According to r2SCAN+D3(BJ), substitutional Ca on the W site (CaW) in triclinic cupric tungstate (1 out of 4) (remark: not the ground state; doubtful: it includes the strain energy of another functional's geometry) has a substitution energy E_sub of 5.63 eV.